First-principles data

NbMoAs4 [P2/m] / r2SCAN meta-GGA / average bond length from Nb to its 11 closest atoms: 2.851 angstrom